Calculated properties

TM gives a neutral W-on-Rh antisite (next to 4 Co, 4 Rh and 4 Ti) in TiWRh3Co3 (P-4m2) (32-atom cell) a DOS within ~0.4 eV of EF of 0.825 states/eV per atom. WC gives a magnesium-on-titanium substitution (site 1 of 2) in Ti2Si2MoC5 (P3m1) (1 in 8) a DOS within ~0.4 eV of EF of 0.273 states/eV per atom.